First-principles data

Crystal & Space group & System & Functional & Remark & Result \\
\hline
KScH2As2O8 & C2/c & electrons & HSE06 with spin–orbit coupling & - & absolute Seebeck coefficient S(T = 900 K) at doping level N = 1e+18 cm⁻³ -559 μV K⁻¹; absolute Seebeck coefficient S(T = 900 K) at doping level N = 1e+19 cm⁻³ -362 μV K⁻¹; absolute Seebeck coefficient S(T = 900 K) at doping level N = 1e+20 cm⁻³ -177 μV K⁻¹ \\
hexagonal CaGa2P2 & P63/mmc & mobile electrons & HSE06 with spin–orbit coupling & - & absolute Seebeck coefficient S(T = 900 K) at doping level N = 1e+18 cm⁻³ -403 μV K⁻¹; absolute Seebeck coefficient S(T = 900 K) at doping level N = 1e+19 cm⁻³ -484 μV K⁻¹; absolute Seebeck coefficient S(T = 900 K) at doping level N = 1e+20 cm⁻³ -294 μV K⁻¹; absolute Seebeck coefficient S(T = 900 K) at doping level N = 1e+21 cm⁻³ -120 μV K⁻¹ \\
monoclinic In(NO3)3 (indium nitrate) & Cc & holes in the valence band & r2SCAN with spin–orbit coupling & The holes are so heavy that they may hop rather than move in bands, which the calculation assumes & absolute Seebeck coefficient S(T = 900 K) at doping level N = 1e+18 cm⁻³ 773 μV K⁻¹; absolute Seebeck coefficient S(T = 900 K) at doping level N = 1e+19 cm⁻³ 575 μV K⁻¹; absolute Seebeck coefficient S(T = 900 K) at doping level N = 1e+20 cm⁻³ 376 μV K⁻¹; absolute Seebeck coefficient S(T = 900 K) at doping level N = 1e+21 cm⁻³ 171 μV K⁻¹ \\
monoclinic HfTi2Ni3PdAs4 & Pm & holes in the valence band & HSE06 with spin–orbit coupling & - & absolute Seebeck coefficient S(T = 900 K) at doping level N = 1e+18 cm⁻³ -9 μV K⁻¹; absolute Seebeck coefficient S(T = 900 K) at doping level N = 1e+19 cm⁻³ -8 μV K⁻¹; absolute Seebeck coefficient S(T = 900 K) at doping level N = 1e+20 cm⁻³ 0 μV K⁻¹; absolute Seebeck coefficient S(T = 900 K) at doping level N = 1e+21 cm⁻³ 45 μV K⁻¹ \\
monoclinic LaBiO4 & P21/c & mobile electrons & HSE06 with spin–orbit coupling & - & absolute Seebeck coefficient S(T = 900 K) at doping level N = 1e+18 cm⁻³ -581 μV K⁻¹; absolute Seebeck coefficient S(T = 900 K) at doping level N = 1e+19 cm⁻³ -384 μV K⁻¹; absolute Seebeck coefficient S(T = 900 K) at doping level N = 1e+20 cm⁻³ -200 μV K⁻¹; absolute Seebeck coefficient S(T = 900 K) at doping level N = 1e+21 cm⁻³ -70 μV K⁻¹ \\
MgCdSe2 & R3m & holes & r2SCAN with spin–orbit coupling & - & absolute Seebeck coefficient S(T = 900 K) at doping level N = 1e+18 cm⁻³ 689 μV K⁻¹; absolute Seebeck coefficient S(T = 900 K) at doping level N = 1e+19 cm⁻³ 491 μV K⁻¹; absolute Seebeck coefficient S(T = 900 K) at doping level N = 1e+20 cm⁻³ 300 μV K⁻¹; absolute Seebeck coefficient S(T = 900 K) at doping level N = 1e+21 cm⁻³ 139 μV K⁻¹ \\
orthorhombic Nb5Ga13 & Cmmm & holes in the valence band & r2SCAN with spin–orbit coupling & The undoped crystal's own electrons and holes change the coefficient by 10 μV/K or more up to 10²¹ per cm³ at 300 K, up to 10²¹ at 600 K and up to 10²¹ at 900 K, and the second set's often at heavier doping and lower temperature too. Those values hang on the overlap, and on giving electrons and holes the same relaxation time. HSE06 gives these bands no gap & absolute Seebeck coefficient S(T = 900 K) at doping level N = 1e+18 cm⁻³ 32 μV K⁻¹; absolute Seebeck coefficient S(T = 900 K) at doping level N = 1e+19 cm⁻³ 32 μV K⁻¹; absolute Seebeck coefficient S(T = 900 K) at doping level N = 1e+20 cm⁻³ 32 μV K⁻¹; absolute Seebeck coefficient S(T = 900 K) at doping level N = 1e+21 cm⁻³ 31 μV K⁻¹ \\
rhombohedral CdSe (cadmium selenide) & R3m & holes in the valence band & HSE06 with spin–orbit coupling & - & absolute Seebeck coefficient S(T = 900 K) at doping level N = 1e+18 cm⁻³ 658 μV K⁻¹; absolute Seebeck coefficient S(T = 900 K) at doping level N = 1e+19 cm⁻³ 461 μV K⁻¹; absolute Seebeck coefficient S(T = 900 K) at doping level N = 1e+20 cm⁻³ 268 μV K⁻¹; absolute Seebeck coefficient S(T = 900 K) at doping level N = 1e+21 cm⁻³ 111 μV K⁻¹ \\
triclinic C12H10Br4Hg2N4 & P-1 & mobile electrons & HSE06 with spin–orbit coupling & - & absolute Seebeck coefficient S(T = 900 K) at doping level N = 1e+18 cm⁻³ -730 μV K⁻¹; absolute Seebeck coefficient S(T = 900 K) at doping level N = 1e+19 cm⁻³ -532 μV K⁻¹; absolute Seebeck coefficient S(T = 900 K) at doping level N = 1e+20 cm⁻³ -332 μV K⁻¹; absolute Seebeck coefficient S(T = 900 K) at doping level N = 1e+21 cm⁻³ -120 μV K⁻¹ \\
trigonal RbLiCrO4 & P31c & holes in the valence band & HSE06 with spin–orbit coupling & - & absolute Seebeck coefficient S(T = 900 K) at doping level N = 1e+18 cm⁻³ 847 μV K⁻¹; absolute Seebeck coefficient S(T = 900 K) at doping level N = 1e+19 cm⁻³ 649 μV K⁻¹; absolute Seebeck coefficient S(T = 900 K) at doping level N = 1e+20 cm⁻³ 450 μV K⁻¹; absolute Seebeck coefficient S(T = 900 K) at doping level N = 1e+21 cm⁻³ 251 μV K⁻¹ \\
tetragonal LiRh2Si2 & P4/mbm & mobile electrons & r2SCAN with spin–orbit coupling & The undoped crystal's own electrons and holes change the coefficient by 10 μV/K or more up to 10²¹ per cm³ at 300 K, up to 10²¹ at 600 K and up to 10²¹ at 900 K, and the second set's often at heavier doping and lower temperature too. Those values, of which some even have their sign reversed, hang on the overlap, and on giving electrons and holes the same relaxation time. HSE06 gives these bands no gap & absolute Seebeck coefficient S(T = 900 K) at doping level N = 1e+18 cm⁻³ 6 μV K⁻¹; absolute Seebeck coefficient S(T = 900 K) at doping level N = 1e+19 cm⁻³ 5 μV K⁻¹; absolute Seebeck coefficient S(T = 900 K) at doping level N = 1e+20 cm⁻³ 5 μV K⁻¹; absolute Seebeck coefficient S(T = 900 K) at doping level N = 1e+21 cm⁻³ 3 μV K⁻¹ \\
tetragonal LaZnPO & P4/nmm & holes in the valence band & HSE06 with spin–orbit coupling & - & absolute Seebeck coefficient S(T = 900 K) at doping level N = 1e+18 cm⁻³ 692 μV K⁻¹; absolute Seebeck coefficient S(T = 900 K) at doping level N = 1e+19 cm⁻³ 494 μV K⁻¹; absolute Seebeck coefficient S(T = 900 K) at doping level N = 1e+20 cm⁻³ 298 μV K⁻¹; absolute Seebeck coefficient S(T = 900 K) at doping level N = 1e+21 cm⁻³ 115 μV K⁻¹ \\
TlTbS2 & R-3m & holes & hybrid DFT (HSE06) & - & absolute Seebeck coefficient S(T = 900 K) at doping level N = 1e+18 cm⁻³ 512 μV K⁻¹; absolute Seebeck coefficient S(T = 900 K) at doping level N = 1e+19 cm⁻³ 317 μV K⁻¹; absolute Seebeck coefficient S(T = 900 K) at doping level N = 1e+20 cm⁻³ 143 μV K⁻¹ \\
orthorhombic gallium(III) selenide & Imm2 & mobile electrons & r2SCAN with spin–orbit coupling & - & absolute Seebeck coefficient S(T = 900 K) at doping level N = 1e+18 cm⁻³ -464 μV K⁻¹; absolute Seebeck coefficient S(T = 900 K) at doping level N = 1e+19 cm⁻³ -281 μV K⁻¹; absolute Seebeck coefficient S(T = 900 K) at doping level N = 1e+20 cm⁻³ -166 μV K⁻¹ \\
orthorhombic K2NiAs2 & Cmcm & holes in the valence band & r2SCAN with spin–orbit coupling & The undoped crystal's own electrons and holes change the coefficient by 10 μV/K or more up to 10¹⁸ per cm³ at 300 K, up to 10²⁰ at 600 K and up to 10²⁰ at 900 K, and the second set's often at heavier doping and lower temperature too. Those values, of which some even have their sign reversed, hang on the gap, and on giving electrons and holes the same relaxation time. r2SCAN usually makes a gap too narrow. HSE06 gives these bands a gap of 1.41 eV & absolute Seebeck coefficient S(T = 900 K) at doping level N = 1e+18 cm⁻³ -152 μV K⁻¹; absolute Seebeck coefficient S(T = 900 K) at doping level N = 1e+19 cm⁻³ -137 μV K⁻¹; absolute Seebeck coefficient S(T = 900 K) at doping level N = 1e+20 cm⁻³ 30 μV K⁻¹; absolute Seebeck coefficient S(T = 900 K) at doping level N = 1e+21 cm⁻³ 120 μV K⁻¹ \\
cubic ordered Mg0.75Hg0.25Te & P-43m & holes in the valence band & r2SCAN with spin–orbit coupling & - & absolute Seebeck coefficient S(T = 900 K) at doping level N = 1e+18 cm⁻³ 681 μV K⁻¹; absolute Seebeck coefficient S(T = 900 K) at doping level N = 1e+19 cm⁻³ 484 μV K⁻¹; absolute Seebeck coefficient S(T = 900 K) at doping level N = 1e+20 cm⁻³ 290 μV K⁻¹; absolute Seebeck coefficient S(T = 900 K) at doping level N = 1e+21 cm⁻³ 124 μV K⁻¹ \\
laurionite-type lead hydroxyiodide & - & holes in the valence band & r2SCAN with spin–orbit coupling & - & absolute Seebeck coefficient S(T = 900 K) at doping level N = 1e+18 cm⁻³ 788 μV K⁻¹; absolute Seebeck coefficient S(T = 900 K) at doping level N = 1e+19 cm⁻³ 590 μV K⁻¹; absolute Seebeck coefficient S(T = 900 K) at doping level N = 1e+20 cm⁻³ 393 μV K⁻¹; absolute Seebeck coefficient S(T = 900 K) at doping level N = 1e+21 cm⁻³ 208 μV K⁻¹ \\
Cu3AsS4 & I-42m & electrons & r2SCAN with spin–orbit coupling & The undoped crystal's own electrons and holes change the coefficient by 10 μV/K or more up to 10¹⁹ per cm³ at 300 K, up to 10²⁰ at 600 K and up to 10²⁰ at 900 K, and the second set's often at heavier doping and lower temperature too. Those values, of which some even have their sign reversed, hang on the overlap, and on giving electrons and holes the same relaxation time. r2SCAN can close a real gap. HSE06 gives these bands a gap of 0.72 eV & absolute Seebeck coefficient S(T = 900 K) at doping level N = 1e+18 cm⁻³ 47 μV K⁻¹; absolute Seebeck coefficient S(T = 900 K) at doping level N = 1e+19 cm⁻³ 42 μV K⁻¹; absolute Seebeck coefficient S(T = 900 K) at doping level N = 1e+20 cm⁻³ 0 μV K⁻¹; absolute Seebeck coefficient S(T = 900 K) at doping level N = 1e+21 cm⁻³ -88 μV K⁻¹ \\
CuMg14AlO16 & P4/mmm & electrons & HSE06 with spin–orbit coupling & - & absolute Seebeck coefficient S(T = 900 K) at doping level N = 1e+18 cm⁻³ -502 μV K⁻¹; absolute Seebeck coefficient S(T = 900 K) at doping level N = 1e+19 cm⁻³ -307 μV K⁻¹; absolute Seebeck coefficient S(T = 900 K) at doping level N = 1e+20 cm⁻³ -131 μV K⁻¹ \\
trigonal MgBe2As2 & P-3m1 & mobile electrons & r2SCAN with spin–orbit coupling & The undoped crystal's own electrons and holes change the coefficient by 10 μV/K or more up to 10¹⁸ per cm³ at 900 K, and the second set's often at heavier doping and lower temperature too. Those values hang on the gap, and on giving electrons and holes the same relaxation time. r2SCAN usually makes a gap too narrow. HSE06 gives these bands a gap of 0.84 eV & absolute Seebeck coefficient S(T = 900 K) at doping level N = 1e+18 cm⁻³ -448 μV K⁻¹; absolute Seebeck coefficient S(T = 900 K) at doping level N = 1e+19 cm⁻³ -351 μV K⁻¹; absolute Seebeck coefficient S(T = 900 K) at doping level N = 1e+20 cm⁻³ -169 μV K⁻¹ \\
orthorhombic Ag2CdGeTe2Se2 & Fmm2 & holes in the valence band & r2SCAN with spin–orbit coupling & The undoped crystal's own electrons and holes change the coefficient by 10 μV/K or more up to 10¹⁹ per cm³ at 300 K, up to 10²⁰ at 600 K and up to 10²⁰ at 900 K, and the second set's often at heavier doping and lower temperature too. Those values, of which some even have their sign reversed, hang on the gap, and on giving electrons and holes the same relaxation time. r2SCAN usually makes a gap too narrow. HSE06 gives these bands a gap of 0.41 eV & absolute Seebeck coefficient S(T = 900 K) at doping level N = 1e+18 cm⁻³ -36 μV K⁻¹; absolute Seebeck coefficient S(T = 900 K) at doping level N = 1e+19 cm⁻³ 4 μV K⁻¹; absolute Seebeck coefficient S(T = 900 K) at doping level N = 1e+20 cm⁻³ 209 μV K⁻¹; absolute Seebeck coefficient S(T = 900 K) at doping level N = 1e+21 cm⁻³ 117 μV K⁻¹ \\
1:2 ordered perovskite barium magnesium niobate & - & mobile electrons & r2SCAN with spin–orbit coupling & - & absolute Seebeck coefficient S(T = 900 K) at doping level N = 1e+18 cm⁻³ -770 μV K⁻¹; absolute Seebeck coefficient S(T = 900 K) at doping level N = 1e+19 cm⁻³ -572 μV K⁻¹; absolute Seebeck coefficient S(T = 900 K) at doping level N = 1e+20 cm⁻³ -377 μV K⁻¹; absolute Seebeck coefficient S(T = 900 K) at doping level N = 1e+21 cm⁻³ -191 μV K⁻¹ \\
cubic Tl2TeCl6 & Fm-3m & holes in the valence band & HSE06 with spin–orbit coupling & - & absolute Seebeck coefficient S(T = 900 K) at doping level N = 1e+18 cm⁻³ 791 μV K⁻¹; absolute Seebeck coefficient S(T = 900 K) at doping level N = 1e+19 cm⁻³ 592 μV K⁻¹; absolute Seebeck coefficient S(T = 900 K) at doping level N = 1e+20 cm⁻³ 393 μV K⁻¹; absolute Seebeck coefficient S(T = 900 K) at doping level N = 1e+21 cm⁻³ 189 μV K⁻¹ \\
monoclinic AuF (gold(I) fluoride) & P21/m & holes in the valence band & r2SCAN with spin–orbit coupling & The undoped crystal's own electrons and holes change the coefficient by 10 μV/K or more up to 10²⁰ per cm³ at 300 K, up to 10²⁰ at 600 K and up to 10²⁰ at 900 K, and the second set's often at heavier doping and lower temperature too. Those values hang on the overlap, and on giving electrons and holes the same relaxation time. r2SCAN can close a real gap. HSE06 gives these bands a gap of 0.23 eV & absolute Seebeck coefficient S(T = 900 K) at doping level N = 1e+18 cm⁻³ 16 μV K⁻¹; absolute Seebeck coefficient S(T = 900 K) at doping level N = 1e+19 cm⁻³ 18 μV K⁻¹; absolute Seebeck coefficient S(T = 900 K) at doping level N = 1e+20 cm⁻³ 31 μV K⁻¹; absolute Seebeck coefficient S(T = 900 K) at doping level N = 1e+21 cm⁻³ 37 μV K⁻¹ \\